DFT results

formula  symmetry  method  result
monoclinic dysprosium sesquioxide  -  r²SCAN+rVV10  maximum acousto-optic figure of merit M2 for longitudinal waves 0.87 10⁻¹⁵ s³/kg; maximum n⁷p²/(ρv) for Brillouin scattering 56.9 10⁻⁹ m² s/kg; mean refractive index change per unit pressure 1.20 10⁻³ per GPa; maximum stress-optic constant C 4.80 per TPa
lanthanum orthotantalate  Pbcm, #57  r²SCAN+rVV10  maximum acousto-optic figure of merit M2 for longitudinal waves 19.71 10⁻¹⁵ s³/kg; maximum n⁷p²/(ρv) for Brillouin scattering 472.6 10⁻⁹ m² s/kg; mean refractive index change per unit pressure 2.69 10⁻³ per GPa; maximum stress-optic constant C 12.4 per TPa
Zn4TeSe3  R3m  r²SCAN+rVV10  maximum acousto-optic figure of merit M2 for longitudinal waves 6.41 10⁻¹⁵ s³/kg; maximum n⁷p²/(ρv) for Brillouin scattering 19.7 10⁻⁹ m² s/kg; mean refractive index change per unit pressure -3.39 10⁻³ per GPa; maximum stress-optic constant C 23.4 per TPa
Bi₃InTe₆  R3m, #160  r²SCAN+rVV10  maximum acousto-optic figure of merit M2 for longitudinal waves 17576.3 10⁻¹⁵ s³/kg; maximum n⁷p²/(ρv) for Brillouin scattering 121517 10⁻⁹ m² s/kg; mean refractive index change per unit pressure 320.12 10⁻³ per GPa
t-hafnium(IV) oxide  -  r²SCAN  maximum acousto-optic figure of merit M2 for longitudinal waves 1.32 10⁻¹⁵ s³/kg; maximum n⁷p²/(ρv) for Brillouin scattering 67.8 10⁻⁹ m² s/kg; mean refractive index change per unit pressure 1.23 10⁻³ per GPa; maximum stress-optic constant C 4.12 per TPa
CsRbSe₅  P2₁2₁2₁, #19  r²SCAN+rVV10  maximum acousto-optic figure of merit M2 for longitudinal waves 949.17 10⁻¹⁵ s³/kg; maximum n⁷p²/(ρv) for Brillouin scattering 5089.5 10⁻⁹ m² s/kg; mean refractive index change per unit pressure 142.15 10⁻³ per GPa; maximum stress-optic constant C 164.6 per TPa
Ga₄SnSb₂Se  I4̄2m, #121  r²SCAN+rVV10  maximum acousto-optic figure of merit M2 for longitudinal waves 303.07 10⁻¹⁵ s³/kg; maximum n⁷p²/(ρv) for Brillouin scattering 18140.8 10⁻⁹ m² s/kg; mean refractive index change per unit pressure -66.14 10⁻³ per GPa; maximum stress-optic constant C 20.1 per TPa